monoclinic Ga2Al3As5 (Cm, #8), (0 1 0) surface, d_slab = 4.0 Å by vdW-DF3-opt2 -> VBM depth below vacuum 5.63 eV